Within r2SCAN+rVV10 on r2SCAN geometries, cleavage through a sheet of Bi on Mo sites in the (100) plane of Mo [Im-3m] (2.52 Bi per nm² or 1 per 4 primitive cells of the plane, neutral cell, cut between atomic planes 1.58 Å apart) (remark: the same calculation in r2SCAN missed its lab check; r2SCAN probably overstates the clean faces' magnetism) is found to have a change in the relaxed work of separation per Bi atom (its segregation energy from the crystal to the new surface, negative if it embrittles) of -4.49 eV and a relative change in the relaxed work of separation (from the pure crystal's) of -24.2 %.

(111) cleavage through a layer of substitutional Bi on Rh sites in Rh [Fm-3m, no. 225] (4.0 Bi per nm² or 1 per 4 primitive cells of the plane, neutral cell, cut between atomic planes 2.19 Å apart) was studied in r2SCAN+rVV10 on r2SCAN geometries (remark: the same calculation in r2SCAN missed its lab check), where its change in the relaxed work of separation per Bi atom (its segregation energy from the crystal to the new surface, negative if it embrittles) equals -2.45 eV and its relative change in the relaxed work of separation (from the pure crystal's) equals -29.5 %.